Computed values

H_i in a-In-Ga-O (In:Ga = 3:1), model 7 (180 atoms/cell)
functional: HSE06 + transition-state theory with r2SCAN prefactors
remark: a learned potential made the glass; the activation energy is too high, to judge by measurements
log10(D [cm²/s]) (q = +1, T = 100 °C): -17.0
log10(D [cm²/s]) (q = +1, T = 200 °C): -13.6
log10(D [cm²/s]) (q = +1, T = 300 °C): -11.4
log10(D [cm²/s]) (q = +1, T = 400 °C): -9.9

an O vacancy in amorphous In-Ga-Zn oxide (In:Ga:Zn = 2:1:1), 171-atom sample no. 3
functional: HSE06 (relaxed in HSE06) + transition-state theory with r2SCAN prefactors
remark: a learned potential made the glass; not checked against measurements; the highest saddle's energy is only estimated
trap-limited defect diffusivity at 100 °C as log10(D in cm²/s), E_F at the CBM, trapping in charge state 0: -17.7
trap-limited defect diffusivity at 200 °C as log10(D in cm²/s), E_F at the CBM, trapping in charge state 0: -14.0
trap-limited defect diffusivity at 300 °C as log10(D in cm²/s), E_F at the CBM, trapping in charge state 0: -11.6
trap-limited defect diffusivity at 400 °C as log10(D in cm²/s), E_F at the CBM, trapping in charge state 0: -9.9